Calculated properties

the gas-phase abstraction Mo(PhMe)2 + OH → Mo(cyclo[C(CH2)CHCHCHCHCH])(PhMe) + H2O
functional: ωB97M-V//ωB97X-D3(BJ)
remark: this method missed its lab check on transition metals' reaction enthalpies
molar reaction enthalpy Δ_rH at T = 298 K: -126.4 kJ/mol
ΔG_r at 1 bar and 100 °C: -135.2 kJ/mol
ΔG_r at 1 bar and 200 °C: -137.3 kJ/mol
ΔG_r at 1 bar and 300 °C: -139.4 kJ/mol
ΔG_r at 1 bar and 400 °C: -141.4 kJ/mol

gas-phase formation of RuH(O)F3 and GeH3F from RuOF4 and GeH4 via ligand exchange
functional: PBE0-D3(BJ)//ωB97X-D3(BJ)
remark: not checked against measurements; a species has a lower, rearranged form
molar reaction enthalpy Δ_rH at T = 298 K: -85.0 kJ/mol

homogeneous gas reaction in which Ni(CO)3 oxidatively adds HBr to afford NiHBr(CO)3
functional: CCSD(T)//ωB97X-D3(BJ)
remark: the same calculation in ωB97M-V missed its lab check on transition metals' reaction enthalpies; a large T1 diagnostic
molar reaction enthalpy Δ_rH at T = 298 K: -18.7 kJ/mol

the gas-phase ligand exchange WHCl4 + SiH4 → WH2Cl3 + SiH3Cl
functional: PBE0-D3(BJ)//ωB97X-D3(BJ)
remark: not checked against measurements; a structure keeps a stray imaginary mode; strong spin-orbit coupling is left out
molar reaction enthalpy Δ_rH at T = 298 K: -8.2 kJ/mol

the gas-phase ligand exchange Ni(CH2CHCH2)Cp + GeH4 → NiHCp + GeH3CH2CHCH2
functional: PW6B95-D3(BJ)//ωB97X-D3(BJ)
remark: not checked against measurements
molar reaction enthalpy Δ_rH at T = 298 K: 110.4 kJ/mol

the gas-phase ligand exchange RuCl4 + AlH(CH3)2 → RuHCl3 + Al(CH3)2Cl
functional: PBE0-D3(BJ)//ωB97X-D3(BJ)
remark: not checked against measurements; a ground state's spin is unsure
molar reaction enthalpy Δ_rH at T = 298 K: -152.2 kJ/mol

gas-phase formation of InH3 and SiH3F from InH2F and SiH4 via ligand exchange
functional: r2SCAN-D4//ωB97X-D3(BJ)
remark: not checked against measurements
molar reaction enthalpy Δ_rH at T = 298 K: -41.2 kJ/mol

gas-phase formation of YCl2I and SiH2ClI from YCl3 and SiH2I2 via ligand exchange
functional: PBE0-D3(BJ)//ωB97X-D3(BJ)
remark: not checked against measurements
molar reaction enthalpy Δ_rH at T = 298 K: -3.8 kJ/mol